| compound | symmetry | functional | remark | result |
|---|---|---|---|---|
| BaCu3Ga2 | C2/m | DFT (r2SCAN) | - | width of the photon-energy range with hyperbolic dispersion 0.00 eV; average interband contribution to Im(ε) in the 800–2500 nm range 38 |
| TiTaMnRh | P4mm | DFT (r2SCAN) | - | unscreened free-electron (Drude) plasma energy 4.38 eV; minimum Drude plasma frequency over polarization directions 4.06 eV; ħω of the lowest plasmon 13.26 eV; solar absorptance at zero transmittance 43 %; luminous transmittance T_lum for a 10 nm thin film 18 %; width of the photon-energy range with hyperbolic dispersion 0.00 eV |
| Li4SbS4 | Cmcm | DFT (r2SCAN) | - | antimony 5s occupation number per atom 1.6; occupied Sb 5s band centre relative to the VBM -9.70 eV; antimony 5p occupation number per atom 2.4; sulfur 3p occupation number per atom 5.0; occupied S 3p band centre relative to the VBM -2.58 eV |
| La2Rh4InGe3 | P-4m2 | DFT (r2SCAN) | - | elastic shear modulus 37.6 GPa; elastic modulus 103 GPa; Poisson ratio (ν) 0.37; density 8.80 g cm⁻³; inverse volume compressibility 133 GPa; Ranganathan–Ostoja-Starzewski anisotropy index 0.24 |
| BaAu2Sn | R-3m | hybrid DFT (HSE06) | - | calculated Eg 0.0 eV |
| Mn2RhIr6 | C2/m | DFT (r2SCAN) | - | average QTAIM atomic volume of Mn 9.4 Å^3; average QTAIM atomic volume of Rh 14.1 Å^3; average QTAIM atomic volume of Ir 15.5 Å^3 |
| Pt2Cu9Au | P4/mmm | DFT (r2SCAN) | - | mean atomic volume 13 Å^3/atom |
| CuNiS2 | P-4m2 | DFT (r2SCAN) | - | formation energy per atom -0.4 eV per atom |
| C6H18N8O6S2 | P-1 | r2SCAN+rVV10 | - | electron DOS mass mde 2.4 mₑ; electron effective density of states (Nc) at 300 K 9.4e+19 cm⁻³; energy offset of the second conduction band from the first 0.46 eV; valence-band hole effective mass 20 mₑ; mh* (DOS) 16 mₑ; VB effective density of states at 300 K 1.6e+21 cm⁻³ |
| Nb12CuSn3 | Pmmm | DFT (r2SCAN) | - | CIELAB lightness L* 81; CIELAB a* 2; CIELAB yellow-blue coordinate b* 3; metric chroma C*ab 3 |
| LiLa2Ni4Si3 | P-4m2 | DFT (r2SCAN) | - | formation energy per atom -0.6 eV per atom |
| Sc2Rh3Al9 | C2/c | DFT (r2SCAN) | - | average QTAIM atomic volume of Sc 11.9 Å^3; average QTAIM atomic volume of Rh 35.0 Å^3; average QTAIM atomic volume of Al 10.3 Å^3 |
| Rb3K2InBr6 | C2/m | r2SCAN+rVV10 | - | In NQCC (absolute value) 9.71 MHz; highest In NQR frequency 1.58 MHz |
| MgRh2PdC | P4/mmm | DFT (r2SCAN) | - | absorption cross section per unit volume of a small sphere in water from 400 to 700 nm 18 μm²/μm³; absorption cross section per unit volume of a small sphere in water from 700 to 1350 nm 3.7 μm²/μm³ |
| Y4PdPS2 | P2/m | DFT (r2SCAN) | - | shortest Y–P bond length 2.80 Å; shortest Y–S bond length 2.80 Å; shortest Y–Pd bond length 2.81 Å |
| Ni7AlGe2 | I4/mmm | DFT (r2SCAN) | - | imaginary part of the interband dielectric function at 0.5 eV 114; imaginary part of the interband dielectric function at 0.75 eV 51; imaginary part of the interband dielectric function at 1 eV 58; imaginary part of the interband dielectric function at 1.25 eV 45; imaginary part of the interband dielectric function at 1.5 eV 28; imaginary part of the interband dielectric function at 2 eV 16 |
| Li3Sc2USe6 | C2/m | DFT (r2SCAN) | - | average Li Bader charge 0.91 e; average Sc Bader charge 1.79 e; average U Bader charge 1.85 e; average Se Bader charge -1.36 e |
| Sc4CoPdCu2 | R-3m | DFT (r2SCAN) | metallic, and in good metals electrons carry most of the heat | Pugh's ductility index (B/G) 2.36; longitudinal sound velocity vL 5.20 km s⁻¹; shear-wave speed cs 2.71 km s⁻¹; Debye velocity 3.03 km s⁻¹; θD 351 K; minimum lattice contribution to the thermal conductivity 0.90 W/(m K) |
| Ni6ZnAl3 | P21/m | DFT (r2SCAN) | - | mean atomic volume 11 Å^3/atom |
| SrCaPd2Zn | Imm2 | DFT (r2SCAN) | - | principal EFG component Vzz at the Sr site -4.64 ×10²¹ V/m²; asymmetry parameter η of the Sr EFG tensor 0.90; Sr NQCC (absolute value) 34.2 MHz; highest Sr NQR frequency 5.31 MHz; principal EFG component Vzz at the Ca site 2.19 ×10²¹ V/m²; asymmetry parameter η of the Ca EFG tensor 0.86 |
| VFeB3 | Cmcm | DFT (r2SCAN) | - | imaginary part of the interband dielectric function at 0.5 eV 35; imaginary part of the interband dielectric function at 0.75 eV 32; imaginary part of the interband dielectric function at 1 eV 38; imaginary part of the interband dielectric function at 1.25 eV 36; imaginary part of the interband dielectric function at 1.5 eV 31; imaginary part of the interband dielectric function at 2 eV 24 |
| CeVAsO | P4/nmm | DFT (r2SCAN) | - | principal EFG component Vzz at the V site 1.52 ×10²¹ V/m²; asymmetry parameter η of the V EFG tensor 0.62; V NQCC (absolute value) 1.92 MHz; highest V NQR frequency 0.394 MHz; principal EFG component Vzz at the As site -3.08 ×10²¹ V/m²; asymmetry parameter η of the As EFG tensor 0.36 |
| Np2AmO6 | P-3m1 | r2SCAN+U | - | real permittivity ε′ at 633 nm 4.7; imaginary part of the dielectric function at 633 nm 2.9 |
| K5NaP2 | P63/mmc | r2SCAN+rVV10 | - | mean atomic volume 35 Å^3/atom |